## La2Ni3IrGe4 (P4mm)
HSE12 results
mean density of states in a window of roughly ±0.4 eV centred on EF: 0.417 states/eV per atom

## orthorhombic Fe3Ni (Immm), (0 1 0) face, slab thickness = 9.8 Å
mBEEF results
work function φ: 4.7 eV

## orthorhombic Zr2Ta2MoC5 (Imm2), germanium on the carbon site (Ge_C) (site 2 of 5), substitution level 1/15
HSE12 results
mean density of states in a window of roughly ±0.4 eV centred on EF: 0.186 states/eV per atom

## TaAuAg (P4/nmm), (110) surface, 6.0 Å film
DFT (PBEsol) results
work function φ: 4.6 eV

## W8Mo (I4/mmm), neutral N interstitial, 27-atom cell
r2SCAN-L results
mean density of states in a window of roughly ±0.4 eV centred on EF: 0.548 states/eV per atom

## orthorhombic Hf4PdCu (Cmmm), zinc on the copper site (Zn_Cu), substitution level 1/6
PET-OMat-S (machine-learned potential) results
substitution energy: -0.1 eV

## NbCuSe2 (P63mc), neutral Nb vacancy, 32-atom cell, from the pure elements
HSE06 hybrid DFT results
remark: doubtful: it includes the strain energy of another functional's geometry
formation enthalpy: 3.8 eV

## rhombohedral PtAg2Cu4 (R3m), (11-20) face, slab thickness = 4.1 Å
r2SCAN meta-GGA results
⟨dNN⟩: 2.512 Å
slab thickness d between the centres of the outermost atoms: 2.922 Å
shortest interatomic contact: 2.323 Å